Computed values

According to rev-vdW-DF2, a CHC overlayer on the Si-terminated (011) face of IrSi (b < a < c axis setting) (surface cell area 1.57 nm²) (remark: the surface itself rearranges; lies above a mixture of thinner and denser layers in rev-vdW-DF2) has a work function (6.4 per nm²) of 3.96 eV, a mean Bader charge per adsorbate (6.4 per nm²) of -0.84 e, a work function (11.4 per nm²) of 3.57 eV and a mean Bader charge per adsorbate (11.4 per nm²) of -0.85 e.
According to r2SCAN+rVV10, imidazole adsorbed on bare RuO2(110) (adsorbed as the whole molecule, 0.85 per square nanometre) (remark: the slab's magnetism is unchecked; the slab's magnetism is probably much exaggerated) has a shortest bond from adsorbate N to surface Ru of 2.10 Å and a largest change in C-N bond length on adsorption of -0.017 Å.
At the ωB97M-V/C-PCM//B3LYP-D4 level, Si–N bond cleavage by aqueous H2PO4⁻ in the silicon nitride cluster model Si(NH2)3-N(SiH3)2 (microsolvated by 3 extra waters, 1 mol/L etchant, associative route) (remark: this method missed its lab check; the change with temperature is unreliable; probably overstates the barrier, as another protonated group would leave first; ωB97M-V's Si-N barriers are far below those from measured etch rates) shows a log10 of the Eyring rate per bond in s⁻¹ (80 °C, 1 mol/L of etchant) of 3.6 and a log10 of the Eyring rate per bond in s⁻¹ (160 °C, 1 mol/L of etchant) of 3.4.
At the DFT-HSE06 level, LiPt (P-6m2) (at the r2SCAN equilibrium geometry) shows a product ρλ of resistivity and mean free path (constant mean free path, along a) of 7.13 ×10⁻¹⁶ Ω m², a product ρλ of resistivity and mean free path (constant mean free path, along c) of 32.1 ×10⁻¹⁶ Ω m² and a product ρλ of resistivity and mean free path (constant mean free path, from the conductivity's mean over directions) of 9.63 ×10⁻¹⁶ Ω m².
According to HSE06 ΔSCF on r2SCAN+rVV10 geometries, an O atom (bonded to 2 Si of the surface) of reacted O3 (split into O (on Si) and O2 (on N and Si)) on bare β-Si3N4(0001) (coverage 0.67 per nm²) (remark: its lab check passed, but had no case like this; the surface is metastable, as it has a lower form; other products may be lower) has a core-level O 1s binding energy (from the vacuum level of the adsorbate-free surface, calibrated to one measured line) of 537.25 eV.
At the ωB97M-V//ωB97X-D3(BJ) level, dissociative electron attachment to gas-phase PFCl2 yielding PFCl⁻ + Cl (remark: not checked against measurements) shows a thermochemical threshold energy at 0 K of 2.31 eV.
At the HSE06 on r2SCAN geometries level, GaAs (F-43m) with Si on 6.25% of the As sites (1.4×10²¹ cm⁻³) (periodic array of neutral dopants, at the undoped r2SCAN lattice, no spin-orbit coupling) (remark: not checked against measurements) shows a band velocity relative to the undoped band's (corrected for the array's band folding, at the Fermi surface) of 1.03, a spectral weight kept by the unfolded band (at the Fermi surface) of 84 %, a share of the band on Si (at the Fermi surface) of 7.6 % and a share of the band on the replaced atom before doping (at the Fermi surface) of 4.4 %.
At the rev-vdW-DF2 level, Rh(C2H4)(CO)2* → Rh(CO)2* + C2H4* on Rh(111) (remark: this method puts whole depositions too far uphill) shows a reaction energy (each species adsorbed separately) of 0.20 eV.
At the DFT-r2SCAN level, Si on Cu's site in Cu2O (Pn-3m) shows a Bader charge of the Si atom (defect charge +1) of 1.59 e.
At the DFT-r2SCAN level, Al2O3 (R-3c) (α-Al2O3 structure type, biaxial tension, εxx = εyy, σzz = 0, z ⊥ (0001)) (remark: on a k-mesh that may miss the band edges; past the first instability in r2SCAN) shows a calculated band gap (at 21% biaxial strain) of 1.90 eV and a calculated band gap (at 22% biaxial strain) of 1.73 eV.
At the scalar-relativistic r2SCAN level, an isolated pair of neutral He and Mo atoms (lowest electronic state found, spin-unrestricted) shows an expectation value of S² (0.07 Å apart) of 6.00, an expectation value of S² (0.1 Å apart) of 6.00, an expectation value of S² (0.125 Å apart) of 6.00, an expectation value of S² (0.15 Å apart) of 6.00, an expectation value of S² (0.2 Å apart) of 6.00 and an expectation value of S² (0.25 Å apart) of 6.00.
According to LAK on r2SCAN geometries, an O atom (bonded to 4 Zn; 2.95 Å from the defect) at an O vacancy holding one H (charge +1; as H on metal; the missing O was bonded to 1 In and 3 Zn; nearest metals Zn at 1.9 Å, Zn at 2.0 Å, In at 2.3 Å, Zn at 2.4 Å and Zn at 3.1 Å) in amorphous InZnO_x (In/Zn = 1/3) (remark: such values missed their lab check; a learned potential made the glass) has a quadrupole coupling C_Q of ¹⁷O of -1.75 MHz.
According to r2SCAN ΔSCF, an O atom (neighbours Ga at 1.81 Å (which has 4 O), Zn at 1.98 Å (4 O), Ga at 2.04 Å (5 O); 2.53 Å from the defect) at interstitial H (charge -1; as H on metal; nearest metals Zn at 1.7 Å, Zn at 1.7 Å, Zn at 2.4 Å, Zn at 3.1 Å and In at 3.1 Å) in a-InGaZnO (In:Ga:Zn = 1:3:2) (remark: not checked against measurements; a learned potential made the glass; usually not the lowest form at this charge; without the cell's charged background, about 0.2 eV higher per unit of positive charge) has a core-level O 1s binding-energy shift (relative to its element's mean in the defect-free film) of -0.04 eV.
At the DFT-PBEsol level, the band of the bend of SiH bonded to Ge and two Si (2 modes per cell) at the reacting site after the step Si2H6(g) → Si2H5* + H* (at the two atoms of one dimer (bare Si and bare Si)) on clean Si0.75Ge0.25(001)-2×1 (cell area 2.4 nm²) (remark: not checked against measurements; the product may have lower forms) shows an infrared intensity (per cell, field normal to the surface) of 0.0 km/mol.
According to HSE06-D3//r2SCAN+rVV10, phenol adsorbed on α-cristobalite SiO2(101) with 4.9 single silanols per nm² (adsorbed as the whole molecule, 0.61 per square nanometre) (remark: the same calculation in r2SCAN+rVV10 missed its lab check) has an adsorption energy (negative if bound) of -0.95 eV.
According to r2SCAN+SOC, YPd2Si2 (I4/mmm) (at the r2SCAN equilibrium geometry) has a mean Fermi velocity of 7.03 ×10⁵ m/s.